DFT results

We ran transition-state theory on rev-vdW-DF2//r2SCAN+rVV10 on the reaction Hf(MeCp)2Me(OMe) → C14H19HfO* + H* (by C-H scission; Hf(MeCp)2Me(OMe) = methoxo(methyl)bis(methylcyclopentadienyl)hafnium) on clean Ru(0001) (1.01 nm² cell, gas at 10 Pa) (remark: this method missed its lab check on sticking probabilities; crowded by its periodic images; other bonds change too; the adsorbed molecule has a nearly broken bond) and found that its common logarithm of the net per-site reaction rate in s⁻¹ at 150 °C, competition from other reactions ignored is 4.1, its common logarithm of the net per-site reaction rate in s⁻¹ at 250 °C, competition from other reactions ignored is 4.1, its common logarithm of the net per-site reaction rate in s⁻¹ at 350 °C, competition from other reactions ignored is 4.0 and its common logarithm of the net per-site reaction rate in s⁻¹ at 450 °C, competition from other reactions ignored is 4.0.

We ran transition-state theory on rev-vdW-DF2//r2SCAN+rVV10 on the reaction EtOH → OEt* + H* (by O-H scission, on the surface's metal atoms; EtOH = ethanol) on uncovered cubic TaN(100) in a distorted form (1.54 nm² cell, gas at 10 Pa) (remark: this method missed its lab check on sticking probabilities; a structure isn't fully relaxed; its electronic state is in doubt; the ideal slab's distortion is peculiar to this cell) and found that its k_B T² d ln k/dT for the reaction from the adsorbed state at 250 °C is 0.54 eV, its log10 of the forward rate constant from the adsorbed state (s⁻¹) at 250 °C is 7.8, its log10 of the reverse rate constant in s⁻¹ at 250 °C is -4.3 and its decadic logarithm of the reaction probability per incident molecule at 250 °C is -0.2.